{"formula": "gaseous V(NMe2)4", "case": "name: tetrakis(dimethylamido)vanadium", "xc": "ωB97X-D3(BJ)", "vibrational zero-point energy [eV]": 8.969}